Zr2Ir3CuSi4 (P-4m2), +3% biaxial strain in the (001) plane; HSE06 (remark: doubtful); total energy per atom referenced to zero strain 12.77 meV atom⁻¹
TaVIr10 (Imm2, No. 44), +2.4% (001) biaxial strain; PET-OMat-S (machine-learned potential); total energy per atom referenced to zero strain 29.70 meV atom⁻¹; average in-plane stress (tensile positive) 13.03 GPa
Pt5Ag3 (Amm2, No. 38), +1% equibiaxial strain in (001), other strain components zero; PET-OMat-S (machine-learned potential); total energy per atom referenced to zero strain 3.842 meV atom⁻¹; average in-plane stress (tensile positive) 3.691 GPa
Pd3Si4 (C2/m, No. 12), +2% (001) biaxial strain; PET-OMat-S (machine-learned potential); total energy per atom referenced to zero strain 6.591 meV atom⁻¹; average in-plane stress (tensile positive) 3.259 GPa